DFT results

Crystal  Symmetry  Method  Formation energy from the elements [eV/atom]
Ba2Ni5As7  P-4m2  r2SCAN  -0.55
Cs2HgSn  P-4m2  r2SCAN  -0.27